DFT results

Compound	Space group	Method	Remark	Formation energy [eV/atom]
TaSi6C3Ge4	#160	SOGGA	doubtful: it includes the strain energy of another functional's geometry	0.32
TiNiSi3	Cmmm	MACE-MPA-0 (machine-learned potential)	-	-0.43
LiZnSeH	R-3m	HSE06	-	-0.64
MgZr2N	#63	r2SCAN	-	-0.98
Al2Au2S3Te	#5	PBEsol+D3(BJ)	doubtful: it includes the strain energy of another functional's geometry	-0.49
Sm3S4	#220	MACE-MPA-0 (machine-learned potential)	-	-2.03
ZnRu5Hf4	#123	optB88-vdW	-	-0.71
MoTiSe2Te2	#12	r²SCAN+D3(BJ)	-	-0.66